Simulation summary

Within PBEsol on r2SCAN geometries, a Ni(Ta) center in TaN (tantalum nitride) [P-6m2] (remark: not checked against measurements) is found to have a dissolution energy of Ni with elemental bulk Ni and Ta as reference states of 3.43 eV. The exchange of a host W atom with a neighboring W vacancy in WSi2 (tungsten disilicide) [I4/mmm] (jump vector (0, -1, 0) in fractional coordinates, jump length 3.21 Å) was studied in PBEsol (remark: not checked against measurements), where its migration energy Em equals 6.93 eV. near-interface oxygen vacancy in a-HfO2/a-In3GaZn2O8 (5.1 Å into the amorphous HfO2 from interface 1, total charge +1, reaction: H in the O vacancy → the vacancy + H on a nearby anion) was studied in r2SCAN + harmonic transition-state theory (remark: one path at one site in one model; may include a change elsewhere in the stack; a lower spin state wasn't relaxed; only H's modes are counted; no tunnelling; not checked against measurements), where its H/D KIE for the forward step at 125 °C equals 1.7 and its H/D KIE for the forward step at 400 °C equals 1.5. LaZn5 [P6/mmm] (r²SCAN geometry) was studied in PBEsol, where its Fermi velocity averaged over the Fermi surface equals 5.94 ×10⁵ m/s. Bis(ethylbenzene)molybdenum adsorbed on a full inhibitor layer of acetic acid (bound by AcOH → C2H3O* + O* + ½ H2; 3.9 per nm²) on clean (110) facet of Mo (1.54 nm² of surface per supercell) was studied in transition-state theory on optB88-vdW//r2SCAN+rVV10 (remark: not checked against measurements; its electronic state is in doubt; with estimated vibrations), where its Arrhenius E_des for intact molecular desorption at 250 °C equals 1.35 eV, its log10(k_des/s⁻¹) for molecular desorption at 150 °C equals 2.3, its log10(k_des/s⁻¹) for molecular desorption at 250 °C equals 5.4 and its log10(k_des/s⁻¹) for molecular desorption at 350 °C equals 7.5. Within PBEsol (partly with r2SCAN force constants) + T-matrix and Boltzmann transport, a vacancy on O's site in rutile SnO2 [P42/mnm] (charge +2, no free-carrier scattering, 1e20 defects/cm³, averaged over directions) (remark: the same calculation in r2SCAN missed its lab check on dopants that give free carriers; the defect's scattering is probably a little low; a lower structure may have been missed; this charge state may not be the stable one) is found to have a lattice thermal conductivity at 300 K with a boundary scattering length of 20 nm of 9.09 W/(m K), a lattice thermal conductivity at 300 K with a boundary scattering length of 100 nm of 15.4 W/(m K) and a lattice thermal conductivity at 300 K with a boundary scattering length of 1000 nm of 22.5 W/(m K). An O atom (bonded to 2 In, 1 Ga and 1 Zn at 2.00 to 2.16 Å) in a-InGaZnO4 cooled at a rate of 270 × 10¹² K/s (undefected host, quenched structure no. 8) was studied in r²SCAN (remark: such values missed their lab check; a learned potential made the glass), where its ¹⁷O quadrupolar coupling constant C_Q equals 2.42 MHz and its electric field gradient asymmetry parameter equals 0.08. gaseous HfMe4 (name: tetramethylhafnium) was studied in ωB97M-V//ωB97X-D3(BJ) (remark: not checked against measurements), where its first vertical ionization energy equals 9.54 eV and its IE_ad equals 8.79 eV. F on O's site in a stack of monoclinic HfO2(010) between W(110) electrodes (9.7 Å from the electrode's outer plane at interface 1, in the monoclinic HfO2, at a site bonded to 3 Hf, 9.4×10¹³ per cm²) was studied in LAK (remark: one site in one model), where its defect charge state with EF aligned to the electrode Fermi level equals 1 e, its Bader charge transfer from defect to electrode, in electrons gained by the electrode equals 0.26 and its QTAIM atomic charge of F equals -0.82 e. an M-phase (P21/c) ZrO2 (-111) film with 6 layers of metal ions and vacuum on both sides (bare, doped with 1 Al for Zr and 1 interstitial H per 44 Å² cell, dopants in the middle layers) was studied in r2SCAN+rVV10 (remark: not checked against measurements; the k-mesh can miss a band edge), where its E_vac − E_VBM at the surface with the higher E_vac equals 6.85 eV, its E_vac − E_VBM at the surface with the lower E_vac equals 6.63 eV, its EEA on the high-vacuum-level side of the film equals 3.01 eV, its electron affinity of the surface with the lower vacuum level equals 2.79 eV and its computed band-gap energy (counting any surface states) equals 3.84 eV. inward diffusion of N at the Rh(100) surface (1.7 N atoms/nm², from its most stable site on the surface to that up to 2.15 Å deep) was studied in BEEF-vdW + harmonic transition-state theory on rescaled rev-vdW-DF2 geometries and vibrations, where its log10 k (k in s⁻¹) at 200 °C equals -3.5, its log10 k (k in s⁻¹) at 300 °C equals -0.7 and its log10 k (k in s⁻¹) at 400 °C equals 1.3. gaseous AsH2(NCO) (name: (isocyanato)arsine) was studied in ωB97X-D3(BJ), where its zero-point energy equals 0.805 eV, its harmonic frequency of the softest vibrational mode equals 40 cm^-1 and its highest harmonic frequency equals 2347 cm^-1. hydrolysis of the Si–N bond in the SiCN cluster model Si(CH3)(NH2)2-NHSiH3 by H2O in aqueous solution (associative route in pure H₂O, 3 explicit waters in addition to the reactants) was studied in PBE0-D3(BJ)/SMD//B3LYP-D4 (remark: this method missed its lab check; ωB97M-V's Si-N barriers are far below those from measured etch rates), where its ΔG‡(25 °C, largest rise from reactants or any earlier minimum) equals 71.5 kJ mol⁻¹ and its log10 of the Eyring rate constant per bond (s⁻¹) in pure water at 25 °C equals 0.3. Within PBE0-D3(BJ), the gas-phase reaction SiH2(NMe2)2 + NH3 → SiH2(NH2)(NMe2) + HNMe2 is found to have a magnitude of the imaginary frequency at the transition state of 1298 cm^-1, an internuclear distance of the partially broken N-H bond in the activated complex of 1.340 angstrom, an internuclear distance of the partially broken Si-N bond in the activated complex of 1.889 angstrom, a transition-state N-H bond length (bond being formed) of 1.254 angstrom and a transition-state Si-N bond length (bond being formed) of 2.017 angstrom. Within r2SCAN+rVV10, the reaction Si-H* + Ru(EtCp)2 → Si-Ru(EtCp)* + EtCpH (Ru(EtCp)2 = bis(ethylcyclopentadienyl)ruthenium) at a full inhibitor layer of (dimethylamino)trimethylsilane (bound by SiMe3(NMe2) + H* → SiC3H9* + C2H7N; 3.4 per nm²) on (2×1)-reconstructed Si(100) with each dimer capped by one OH and one H (OH groups all on the same side of the row) (1.18 nm² of surface per supercell) (remark: not checked against measurements; crowded by its periodic images; from a constrained structure, not a true saddle) is found to have a reaction barrier from the adsorbed state of 7.79 eV. Within r²SCAN, oxygen interstitial at a coherent twin boundary (CTB) lying on (111) in Cu (copper) [Fm-3m] is found to have a Bader charge on O at the most stable fault site of -1.16 e, a nearest-neighbour distance of O at the lowest-energy site in the fault of 1.954 angstrom, a Bader charge of O far from the fault of -1.17 e, a distance between O and its closest neighboring atom, far from the fault of 1.964 angstrom and a defect relaxation volume away from the fault, in the bulk-like region of 11.6 Å^3. Within HSE06 ΔSCF on r2SCAN geometries, an O atom (neighbours Ga at 1.88 Å (which has 5 O), Zn at 2.02 Å (5 O), In at 2.21 Å (6 O), In at 2.38 Å (4 O); 3.44 Å from the defect) at an O vacancy (charge 0; the missing O was bonded to 1 In, 1 Ga and 2 Zn; nearest metals Zn at 1.7 Å, In at 1.7 Å, Ga at 2.0 Å, Zn at 2.4 Å and Zn at 3.5 Å) in In-Ga-Zn oxide (amorphous, 2:1:3 metal atomic ratio) (remark: not checked against measurements; a learned potential made the glass; it may ionize in a larger cell; includes a lasting rearrangement of the glass) is found to have an oxygen 1s core-level binding energy minus its mean value in the film without defects of -0.44 eV. The etch step (*Ge)2(*SiH)GeF + HF(g) + H2O(g) → (*Ge)(*SiH)GeF2 + *GeH + H2O(g) (HF breaking the Ge-Ge back bond, with H2O as the proton's relay) on Si0.5Ge0.5(100)-(2×1) surface, each dimer atom capped by one H (periodic surface cell, 1.22 nm² in area) was studied in r2SCAN+rVV10 (remark: this method missed its lab check on barriers; one random arrangement of the alloy), where its energy barrier from the adsorbed state equals 1.57 eV, its TS energy relative to separated reactants equals 0.51 eV and its energy barrier of the back reaction from the adsorbed products equals 1.05 eV. gaseous InHI⁺ (singlet, cation of: hydridoiodoindium) was studied in ωB97X-D3(BJ), where its zero-point energy equals 0.195 eV. Within ωB97X-D3(BJ), the product adduct in the gas-phase ligand-exchange reaction of TaBr5 with Al(CH3)2Cl to give TaBr4Cl and Al(CH3)2Br (singlet spin state) is found to have a r(Ta–Br) of the scissile bond of 2.68 angstrom, a Ta-Br MBO (bond broken on reaction) of 0.61, a r(Al–Cl) of the scissile bond of 4.08 angstrom, an Al-Cl MBO (bond broken on reaction) of 0.00, a Ta-Cl bond distance (bond that forms during the reaction) of 2.30 angstrom and a tantalum-chlorine bond order from Mayer analysis for the bond that the reaction forms of 1.23. Within ωB97M-V//ωB97X-D3(BJ), gaseous CuCl(NH2) (name: amidochlorocopper) (remark: spin-contaminated; lacks the spin-orbit correction) is found to have an energy of the optimised, rearranged cation relative to the vertically ionised molecule of -0.92 eV. A Ga atom (bonded to 4 O; 3.97 Å from the defect) at interstitial H (charge +1; as a hydroxyl; nearest metals Zn at 2.3 Å, Ga at 2.4 Å, Zn at 2.6 Å, Zn at 2.8 Å and Ga at 3.1 Å) in a-Ga-Zn-O (cation ratio Ga:Zn = 2:1) was studied in HSE06 on r2SCAN geometries (remark: such values missed their lab check; a learned potential made the glass), where its ⁷¹Ga quadrupolar coupling constant C_Q equals 15.5 MHz. Within harmonic transition-state theory on rev-vdW-DF2, the reaction Ti(N(CH3)2)2Cl* + AlH3Cl* → TiH(N(CH3)2)2Cl* + AlH2Cl* on Al-terminated γ-TiAl(110) (remark: this method missed its lab check on barriers; a bond is so stretched that an adsorbate may be little more than its pieces) is found to have a 200 °C forward rate constant per site at unit coverages, log10(k/s⁻¹) of 9.6, a 300 °C forward rate constant per site at unit coverages, log10(k/s⁻¹) of 10.2, a 400 °C forward rate constant per site at unit coverages, log10(k/s⁻¹) of 10.6 and a common logarithm of the rate constant of the back reaction in s⁻¹ per site, at 300 °C and unit coverages of 8.7. Within HSE06 on r2SCAN geometries, an O atom (bonded to 1 In and 2 Ga; 3.83 Å from the defect) at interstitial H (charge -1; as a hydroxyl; nearest metals Ga at 2.5 Å, In at 2.6 Å, Ga at 2.6 Å, In at 2.8 Å and Ga at 2.9 Å) in a-In-Ga-O (cation ratio In:Ga = 1:2) (remark: such values missed their lab check; a learned potential made the glass; metals trap two of the electrons, and in HSE06 such forms are almost never as stable as charge +1; includes a lasting rearrangement of the glass) is found to have a ¹⁷O quadrupolar coupling constant C_Q of 5.93 MHz. neutral loss of OH on electron ionization of gaseous Nb(OH)2 (products: Nb(OH)⁺ + OH + 2 e⁻) was studied in ωB97M-V//ωB97X-D3(BJ) (remark: not checked against measurements), where its 0 K thermochemical threshold energy equals 11.98 eV. Within rev-vdW-DF2, the loss of one O atom from adsorbed CH3C(CH)O to the Al/Rh-terminated RhAl(110) surface, leaving CH3CCH* and O* (remark: not checked against measurements) is found to have an energy change of the surface reaction, each species adsorbed on its own of -0.58 eV. a-InZnO_x (In:Zn = 2:1) was studied in HISS (remark: a learned potential made the glass; larger cells give narrower gaps), where its computed bandgap with tail states included equals 2.78 eV. anatase TiO2 with 1 Pb for Ti and 2 F for O in 8 formula units (lowest arrangement found, stress-free, space group P-42m, the ideal anatase cell's axes a ≤ b) was studied in LDA (remark: not checked against measurements), where its lattice parameter a equals 3.757 angstrom, its lattice parameter b equals 3.757 angstrom, its lattice constant c equals 10.464 angstrom and its cell volume divided by the number of formula units equals 36.92 Å^3. Within ωB97M-V/SMD//B3LYP-D4 with no outer waters, [CdF3(OH)]²⁻ in aqueous solution (tetrahedral shape, 2S + 1 = 1) is found to have a q_IAO(Cd) of 1.58 e, a mean IAO charge of the coordinated fluorine atoms of -0.91 e, a hydroxide ligand IAO charge of -0.85 e and a highest IAO charge on any H atom of 0.366 e. Within ωB97M-V//r2SCAN+rVV10, AsH3 adsorbate on a dried a-SiO2 slab with strained, exposed Si and 1.4 free OH groups/nm² (undissociated, 0.69 molecules/nm²) (remark: the same calculation in r2SCAN+rVV10 missed its lab check; one small patch, and a learned potential made the glass; the surface is metastable, as it has a lower form) is found to have an E_slab+ads − E_slab − E_ads,free of -0.35 eV. One H2 molecule in borophosphosilicate glass with three B and two P to 14 Si (modelled as Si28B6P4O75) was studied in r2SCAN on r2SCAN+rVV10 geometries (remark: not checked against measurements; the glass is a bond-switching model; in some cells one of the path's saddles is unconfirmed, so the barrier may be too low), where its activation energy for permeation, from the gas phase to the top of the easiest path through the glass (median of 5 cells) equals 0.33 eV and its energy barrier for diffusion along the easiest path through the glass (highest point minus lowest-energy site, median of 5 supercells) equals 0.36 eV. Within r²SCAN, F(O)-Va(O) in monoclinic hafnium oxide (4-fold Hf-coordinated O site (mean distance 2.20 Å) and 3-fold Hf-coordinated O site (mean distance 2.08 Å), total magnetic moment 1 μB for q = +2 and 0 μB for q = +1, metastable configuration for q = +2) (remark: the pair isn't bound at some charges; such barriers missed their lab check, and real ones can be far lower) is found to have a Marcus barrier for conduction-band electron capture by the +2 charge state of 0.25 eV.